{"compound": "KAgCdSeS", "space_group": "P-1", "method": "SOGGA", "calculated energy gap [eV]": 1.76}
{"compound": "In2Al2N3P", "space_group": "Cm", "system": "+1.5% uniaxial strain along [001], other dimensions held", "method": "PET-OMat-S+D3(BJ) (machine-learned potential)", "strain-induced change in total energy [meV per atom]": 2.094, "axial stress under uniaxial loading (tensile positive) [GPa]": 2.982}
{"compound": "ordered K1.5Rb0.5PdH2", "space_group": "Amm2", "method": "r2SCAN", "orientationally averaged electronic relative permittivity ε_r,∞": 4.851, "long-wavelength index of refraction (isotropic average)": 2.203}
{"compound": "HfAuAl", "space_group": "Amm2", "method": "mBEEF", "mean atomic volume [Å³ per atom]": 17.5}
{"compound": "ScSnTe", "space_group": "P4/nmm", "system": "at 4 GPa", "method": "HSE06", "density of electronic states g(E) within roughly 0.2 eV on either side of the Fermi level [states/eV per atom]": 0.367}
{"compound": "Ca4LaB3O10", "space_group": "Cm", "system": "at 7.5 GPa", "method": "GW (G0W0 from HSE06)", "calculated lowest direct band-gap energy E_dir [eV]": 7.284}
{"compound": "K2Li2HfSe4", "space_group": "C2/m", "method": "HSE12", "remark": "without LO-TO splitting", "highest phonon wavenumber at q = 0 (without LO–TO splitting) [cm-1]": 429}
{"compound": "LiScPtSi", "space_group": "F-43m", "system": "+1% biaxial strain in the (001) plane", "method": "r2SCAN", "strain-induced change in total energy [meV per atom]": 1.480, "direction-averaged in-plane stress σ_ip (positive for tension) [GPa]": 1.795}
{"compound": "ordered Ga0.75Al0.25As0.75Sb0.25", "space_group": "R3m", "system": "+3.6% shear strain between [0001] and [1-100]", "method": "GAM", "remark": "doubtful: the pseudopotential, basis or grid may have caused an error", "strain-induced change in total energy [meV per atom]": 3.842}
{"compound": "Ge3C", "space_group": "P-4m2", "method": "PET-OMAD-S (machine-learned potential)", "Voigt–Reuss–Hill shear modulus [GPa]": 57.45, "E_VRH [GPa]": 145.4, "elastic stiffness c11 [GPa]": 168.7, "elastic stiffness c12 [GPa]": 61.87, "elastic stiffness c13 [GPa]": 74.50, "elastic stiffness c33 [GPa]": 170.8}
{"compound": "MgPd2Sn", "space_group": "Fm-3m", "method": "PBEsol+D3(BJ)-ATM", "lowest optical phonon frequency at Γ (imaginary shown as negative) [cm-1]": 110.4}
{"compound": "ZrTe2", "space_group": "R-3m", "system": "-0.5% biaxial strain in the (0001) plane", "method": "r2SCAN+rVV10", "density of electronic states g(E) within roughly 0.2 eV on either side of the Fermi level [states/eV per atom]": 0.228, "average Fermi velocity [10⁵ m/s]": 4.461, "strain-induced change in total energy [meV per atom]": 0.510, "direction-averaged in-plane stress σ_ip (positive for tension) [GPa]": -0.429}